crystal & space group & functional & result \\
\hline
Ba2ZrTaO6 & P4/mmm & r2SCAN+D3(BJ) & density of electronic states g(E) within roughly 0.2 eV on either side of the Fermi level 0.219 states/eV per atom \\
CsHSe$_3$ & P2$_1$ & HSE & transverse wave speed c$_T$ in a polycrystalline solid 1.013 km/s; elastic Debye temperature θ$_D$ 103.3 K \\